atomic Br adsorbed on Al-terminated Al3Ta(110) precovered with 6.5 Al per nm², A = 1.4 nm² by rev-vdW-DF2 -> minimum adsorbate–surface Br–Al distance 2.67 Å